Simulation summary

Task: estimate the DFT (r2SCAN) result for Ta5Nb5Ru2 (P2/m, no. 10) ((1+1) SL).
Answer: formation energy -0.21 eV/atom

Q: What does MACE-MPA-0 (machine-learned potential) give for Ti3Pt (Pm-3n)?
A: The formation energy is -0.67 eV/atom.

Q: What does DFT-PBEsol give for Sc3BiSbTe (P2/m) (1 + 1 superlattice)?
A: The formation energy is -0.98 eV/atom.

Q: What does RPA@r²SCAN give for tetragonal YNbO4 (I41/a)?
A: The formation energy is -3.39 eV/atom.